First-principles data

crystal, system, functional, remark, result
amorphous In-Ga-Zn oxide (In:Ga:Zn = 1:4:1), "O atom (bonded to 2 Ga and 1 Zn; 3.20 Å from the defect) at interstitial H (charge +1; as a hydroxyl; nearest metals Zn at 2.4 Å, In at 2.7 Å, In at 2.8 Å, Zn at 2.9 Å and Ga at 3.2 Å)", LAK on r2SCAN geometries, such values missed their lab check; a learned potential made the glass, ¹⁷O quadrupolar coupling constant C_Q 4.34 MHz
amorphous oxide of In and Ga in the atomic ratio 2:1, "O atom (bonded to 4 In; 2.90 Å from the defect) at interstitial H (charge +1; as a hydroxyl; nearest metals In at 2.5 Å, In at 2.7 Å, In at 2.7 Å, In at 2.8 Å and In at 2.9 Å)", r2SCAN, such values missed their lab check; a learned potential made the glass, ¹⁷O quadrupolar coupling constant C_Q 1.89 MHz; EFG asymmetry parameter η 0.53